First-principles data

transition-state theory with Eckart tunneling on PBE0-D3(BJ)//ωB97X-D3(BJ) (ωB97X-V for some structures) predicts that the gas-phase reaction MoOCl4 + Si(NH2)(OSiH3)3 → Mo(OSi(OSiH3)3)(NH2)Cl4 (second reactant: a molecular model of an amino group on oxide; surface modeled: silicon oxynitride) (remark: not checked against measurements) has a log10 of the rate constant in cm³ molecule⁻¹ s⁻¹ (100 °C, high-pressure limit) of -28.0, a log10 of the rate constant in cm³ molecule⁻¹ s⁻¹ (200 °C, high-pressure limit) of -25.8, a log10 of the rate constant in cm³ molecule⁻¹ s⁻¹ (300 °C, high-pressure limit) of -24.3 and a log10 of the rate constant in cm³ molecule⁻¹ s⁻¹ (400 °C, high-pressure limit) of -23.3.

r²SCAN with spin–orbit coupling + Boltzmann transport with a constant mean free path predicts that LiLaSn2 (Cmcm, no. 63) (r2SCAN cell and atomic positions, with b > a > c) (remark: the same calculation in r2SCAN missed its lab check; so anisotropic that a polycrystal's value can lie far from the mean) has an ordinary weak-field Hall coefficient at 295 K (negative if electron-like) (field along a) of -30.5 ×10⁻¹⁰ m³/C, an ordinary weak-field Hall coefficient at 295 K (negative if electron-like) (field along b) of 2.07 ×10⁻¹⁰ m³/C, an ordinary weak-field Hall coefficient at 295 K (negative if electron-like) (field along c) of -20.9 ×10⁻¹⁰ m³/C and an ordinary weak-field Hall coefficient at 295 K (negative if electron-like) (averaged over directions) of -16.4 ×10⁻¹⁰ m³/C.

PBE0-D3(BJ) on r²SCAN+rVV10 geometries predicts that the reaction Hf-N + HF → Hf-F + H-N of one molecule with one Hf-N bond in Hf2Si2O5N2 in the amorphous state (one 2.09 Å Hf-N bond singled out for a low TS, attacked Hf center bearing 3 O and 3 N, outgoing N attached to 1 Si and 2 Hf with its other bonds 111° and 122° from the one that breaks) (remark: a learned potential made the glass) has a calculated gap of the cell at Γ (before the molecule comes) of 4.96 eV.

rev-vdW-DF2 predicts that RuF2(ads) → RuF(ads) + F(ads) on Al-terminated RuAl(100) (remark: this method missed its lab check; the barrier may be too low, as DFT didn't follow the whole path; an earlier saddle may be higher) has an activation barrier from the adsorbed reactant of 0.20 eV.

DFT-r2SCAN gives the Σ43 (556)[1-10] symmetric tilt grain boundary in bcc Nb (remark: not checked against measurements; a lower structure may exist) a work of separation to the crystal's plain, relaxed faces of 3.76 J/m².

r²SCAN-D4//ωB97X-D3(BJ) gives the gas-phase ion-pair formation e⁻ + Ge(NHMe)(NEtMe) → Ge(NEtMe)⁻ + NHMe⁺ (rearranged) + e⁻ (remark: not checked against measurements; a ground state's spin is unsure) a thermochemical threshold energy at 0 K of 8.82 eV.

TASK on r²SCAN+rVV10 geometries gives 2H-MoS2 (space group P63/mmc) with V replacing 4.17% of the Mo atoms (7.7×10²⁰ cm⁻³) (layered bulk crystal, periodic neutral dopants, pristine r2SCAN+rVV10 cell, no SOC) (remark: not checked against measurements) a Fermi level below the valence band edge (undoped host with as many holes in rigid bands) of 0.400 eV and a density of states at the Fermi level (undoped host with as many holes in rigid bands) of 3.2e+21 per eV per cm³.

binary-encounter-Bethe (BEB) theory on Hartree-Fock orbitals with an ωB97M-V threshold gives gaseous C2HF5 (name: pentafluoroethane) (remark: its ionization threshold is unsure) a peak total electron-impact ionization cross section of 7.67 Å².